- VB$_{3}$ (R$\bar{3}$m, rhombohedral): r2SCAN meta-GGA E$_{form}$ -0.5 eV atom⁻¹